Calculated properties

Crystal  Symmetry  Case  Theory  Remark  Result  experimental value
Se  Cmcm  (001) surface, 11.3 Å film  PBEsol+D3(BJ)  -  work function Φ 4.75 eV  Se (gray, P3121): work function 5.9 eV (listed as electronic, not thermal, work function)
tetragonal WRb2ClBr5  I4mm  -  PET-MAD-S 1.6 (machine-learned potential)  -  heat of formation -1.36 eV/atom  -
monoclinic yttrium scandium hafnium phosphide YScHf2P4  P2/m  -  HSE  -  mean density of states in a window of roughly ±0.4 eV centred on EF 0.281 states/eV per atom  -
orthorhombic LiNa3Po4Se4S4  C222  -  GGA-PBEsol  -  heat of formation -0.52 eV/atom  -
GaTi2C MAX phase  P63/mmc  fluorine dopant on a carbon site (F(C)), 1/8 substitution  vdW-DF3-opt2  doubtful: it includes the strain energy of another functional's geometry  substitution energy E_sub -1.25 eV  -
PdSnSe4  P2/m  sheet, 3 layers  HSE06+D3(BJ)  -  computed smallest direct gap 0.916 eV  -
tetragonal magnesium chromium manganese oxide Mg6CrMnO8  P4/mmm  neutral interstitial oxygen (O(i)), 32-site supercell  r²SCAN+rVV10  -  mean density of states in a window of roughly ±0.4 eV centred on EF 0.044 states/eV per atom; spin polarization around the Fermi energy 99.99 %; M_tot per cell 16 μB; largest single-site spin moment (m_max) 4.218 μB  -
ScMnPb  P4/nmm  -  HSE  -  total magnetic moment per atom 1.29 μ_B/atom  -
rhombohedral Ag6Al intermetallic  R-3  -  r²SCAN  -  mean density of states in a window of roughly ±0.4 eV centred on EF 0.279 states/eV per atom  -
tetragonal sodium actinium lead sulfide NaAcPb2S4  I4/mmm  (100) face, d_slab = 11.8 Å  HSE  -  computed smallest direct gap 2.321 eV  -
tetragonal VCa6S7O  I4mm  -  r²SCAN  doubtful: it includes the strain energy of another functional's geometry  heat of formation -2.22 eV/atom  -
monoclinic Ga3N2P  C2  (100) face, d_slab = 10.1 Å  HSE  -  computed electronic band gap 2.15 eV  -
GeS2-II  -  neutral hydrogen interstitial (H(i)), 30-site supercell  optB88-vdW  -  computed largest gap near EF 1.599 eV; computed gap between the highest occupied and lowest unoccupied levels 0.171 eV  undoped GeS2 (phase not stated): band gap 3.4 eV
cubic ScAu2Al intermetallic  Fm-3m  neutral aluminum-on-scandium antisite (Al(Sc)), 32-site supercell  GGA-PBEsol  -  mean density of states in a window of roughly ±0.4 eV centred on EF 0.415 states/eV per atom  -
rhombohedral bismuth indium manganese oxide BiInMn2O6  R3  arsenic dopant on a bismuth site (As(Bi)), 1/4 substitution  GGA-PBEsol  -  M_tot per cell 32 μB; largest single-site spin moment (m_max) 3.641 μB  -
tetragonal ordered FeS0.5Se0.5  P4mm  bromine dopant on a sulfur site (Br(S)), 1/8 substitution  r²SCAN+rVV10  -  lattice parameter a 3.824 Å; unit-cell edge length c 5.542 Å  -